Calculations on SnTa$_{2}$Se$_{4}$ (R-3m) with optB86b-vdW yield a formation energy from the elements of -0.72 eV per atom. With r2SCAN+rVV10, we obtain for Na$_{2}$Pd$_{3}$PtSe$_{6}$ (P-3m1) a formation energy from the elements of -0.62 eV per atom.